First-principles data

Compound	Case	Theory	Remark	Result
perovskite CaZrO3	(110) film at -2% biaxial strain, space group Pnma	r2SCAN+rVV10	not checked against measurements	average Ca bond length 2.427 Å; d_min of Ca bonds 2.293 Å; effective number of neighbours coordinating calcium 6.4; largest deviation of Ca from its ideal lattice site 0.33 Å; average Zr bond length 2.090 Å; d_min of Zr bonds 2.075 Å
perovskite-phase CaTiO3	(111) film clamped to the lattice of SrRuO3, space group Pc	r2SCAN+rVV10	not checked against measurements	average Ca bond length 2.486 Å; d_min of Ca bonds 2.319 Å; effective number of neighbours coordinating calcium 7.6; largest deviation of Ca from its ideal lattice site 0.29 Å; average Ti bond length 1.959 Å; d_min of Ti bonds 1.876 Å